When Rb2Ag2ZrSe4 (C222) (at 4 GPa) is calculated with TASK, the median optical transition energy E_med is 6.489 eV. When CaSbO3 (R-3) (on the lattice of CaBiO3) is calculated with HLE17, the median optical transition energy E_med is 5.500 eV. We ran HSE06+BSE on SiC (P3m1) (+1.5% shear strain between [11-20] and [0001]) and found that its median optical transition energy E_med is 7.235 eV. When SeO2 (Pmc21) (+1.5% biaxial strain in the (100) plane) is calculated with rev-vdW-DF2 (remark: doubtful: it relaxed to a cell whose proportions differ from the given one's by over 8%), the median optical transition energy E_med is 6.246 eV, the total energy per atom referenced to zero strain is 0.483 meV/atom and the mean in-plane stress (negative in compression) is 0.718 GPa. When Li5AgS4 (C2/m) is calculated with r²SCAN, the median optical transition energy E_med is 1.945 eV. We ran G0W0+BSE on SiC2N4 (Pn-3m) (+2.4% biaxial strain in the (111) plane) (remark: doubtful: the result may have an error that comes from the set-up or the analysis) and found that its median optical transition energy E_med is 8.091 eV. When Si4Ge3Sn (Cmm2) is calculated with TASK, the median optical transition energy E_med is 4.302 eV. When SrAg2SnS3Se (P1) is calculated with mBJ, the median optical transition energy E_med is 5.924 eV. We ran GGA-PBEsol on AgCoS2 (P63/mmc) and found that its median optical transition energy E_med is 2.159 eV. We ran rev-vdW-DF2 on Ta3SBr7 (Cm) (-1.5% uniaxial strain along [010]) and found that its median optical transition energy E_med is 4.350 eV, its total energy per atom referenced to zero strain is 1.876 meV/atom and its uniaxial tensile stress (negative in compression) is -1.547 GPa. When BaSrLaTaO6 (Cm) is calculated with GGA-PBEsol, the median optical transition energy E_med is 7.771 eV. We ran GGA-PBEsol on Na2ZnSiSe4 (I-42m) (on the lattice of Na2CdSiSe4) and found that its median optical transition energy E_med is 5.122 eV. When MgGa2Te4 (C2) is calculated with HSE06, the median optical transition energy E_med is 4.979 eV. We ran GGA-PBEsol on monoclinic SrAl2O4 (-1% biaxial strain in the (010) plane) and found that its median optical transition energy E_med is 10.63 eV, its total energy per atom referenced to zero strain is 1.446 meV/atom and its mean in-plane stress (negative in compression) is -1.510 GPa. We ran HSE06+BSE on Sb2S3 (R-3c) and found that its median optical transition energy E_med is 3.689 eV. We ran r²SCAN on Sr2Ca2AsBiO (I4mm) (+1.5% biaxial strain in the (110) plane) and found that its median optical transition energy E_med is 4.035 eV, its total energy per atom referenced to zero strain is 3.909 meV/atom and its mean in-plane stress (negative in compression) is 1.597 GPa.